When MgZn<sub>3</sub>O<sub>4</sub> (P-43m, No. 215) is calculated with DFT-PBEsol (remark: without LO-TO splitting), the highest Γ-point phonon frequency is 532 1/cm. We ran DFT-PBEsol on BaMgBO<sub>3</sub>F (P-6, No. 174) (remark: without LO-TO splitting) and found that its highest Γ-point phonon frequency is 1230 1/cm. We ran DFT-r2SCAN on LaBiSc2O6 (R3) (on the lattice of LaBiAl2O6) (remark: without LO-TO splitting) and found that its highest Γ-point phonon frequency is 902 1/cm. When C15 NbCo<sub>2</sub> is calculated with HSE12 (remark: without LO-TO splitting), the highest Γ-point phonon frequency is 414 1/cm. When CdHgSTe (R3m, No. 160) (under biaxial strain of -1.2% in the (10-10) plane) is calculated with Stillinger-Weber (force field) (remark: without LO-TO splitting), the highest Γ-point phonon frequency is 353 1/cm. When In<sub>3</sub>GaSe<sub>3</sub>S (R3m, No. 160) (pressurized to 2 GPa) is calculated with PET-OMat-S+D3(BJ) (machine-learned potential) (remark: without LO-TO splitting), the highest Γ-point phonon frequency is 278 1/cm. We ran DFT-PBEsol on hexagonal Be<sub>3</sub>N<sub>2</sub> (remark: without LO-TO splitting) and found that its highest Γ-point phonon frequency is 1107 1/cm. We ran DFT-HSE06 on Sc<sub>2</sub>HfNbGe<sub>2</sub> (P-4m2, No. 115) (remark: without LO-TO splitting) and found that its highest Γ-point phonon frequency is 254 1/cm. When V<sub>2</sub>Sn (I4/mmm, No. 139) (pressurized to 3 GPa) is calculated with DFT-r2SCAN (remark: without LO-TO splitting), the highest Γ-point phonon frequency is 270 1/cm. We ran EAM (force field) on FeCoAl2 (Fm-3m) (at 15 GPa) (remark: without LO-TO splitting) and found that its highest Γ-point phonon frequency is 339 1/cm. We ran r2SCAN+rVV10 on HfMo<sub>2</sub>Se<sub>2</sub>Te<sub>4</sub> (P-6m2, No. 187) (remark: without LO-TO splitting) and found that its highest Γ-point phonon frequency is 287 1/cm. We ran DFT-PBEsol on ScPtPd2 (P4/mmm) (remark: without LO-TO splitting) and found that its highest Γ-point phonon frequency is 222 1/cm. We ran rVV10 on Ta<sub>3</sub>NbS<sub>8</sub> (R-3m, No. 166) (cell parameters taken from Ta<sub>3</sub>NbSe<sub>8</sub>) (remark: without LO-TO splitting) and found that its highest Γ-point phonon frequency is 335 1/cm. We ran CHGNet 0.3.0+D3(BJ) (machine-learned potential) on Sr<sub>2</sub>AsI (R-3m, No. 166) (remark: without LO-TO splitting) and found that its highest Γ-point phonon frequency is 136 1/cm. We ran HISS on ZnTiF<sub>6</sub> (Fm-3m, No. 225) (remark: without LO-TO splitting) and found that its highest Γ-point phonon frequency is 706 1/cm. We ran DFT-PBEsol on Au<sub>3</sub>Cu (Pm-3m, No. 221) (-4.5% axial strain along [111] at fixed cross-section) (remark: without LO-TO splitting) and found that its highest Γ-point phonon frequency is 196 1/cm. We ran HISS on Sr<sub>2</sub>CuAg (P4/mmm, No. 123) (remark: without LO-TO splitting) and found that its highest Γ-point phonon frequency is 113 1/cm. When C49 ZrSi<sub>2</sub> is calculated with DFT-HSE06 (remark: without LO-TO splitting), the highest Γ-point phonon frequency is 453 1/cm. We ran DFT-r2SCAN on BaTe (Pm-3m) (remark: without LO-TO splitting) and found that its highest Γ-point phonon frequency is 68 1/cm. When Y<sub>2</sub>SiMoO<sub>8</sub> (I-4, No. 82) ((001) biaxial strain, ε<sub>∥</sub> = +2.4%, ε<sub>⊥</sub> = 0) is calculated with r2SCAN+D3(BJ)-ATM (remark: without LO-TO splitting), the highest Γ-point phonon frequency is 874 1/cm. When CaRaSe2 (No. 166) (constrained to the RaPbSe2 lattice) is calculated with HISS (remark: without LO-TO splitting), the highest Γ-point phonon frequency is 188 1/cm. When Ni3SnN (Pm-3m) (-1.5% biaxial strain in the (111) plane) is calculated with HISS (remark: doubtful: the k-mesh, or the interpolation on it, may be too coarse; without LO-TO splitting), the highest Γ-point phonon frequency is 579 1/cm. When Ca<sub>2</sub>AgCd (P4/mmm, No. 123) is calculated with DFT-PBEsol (remark: without LO-TO splitting), the highest Γ-point phonon frequency is 194 1/cm. We ran DFT-PBEsol on CsKPdC<sub>2</sub> (P3m1, No. 156) (remark: without LO-TO splitting) and found that its highest Γ-point phonon frequency is 1828 1/cm.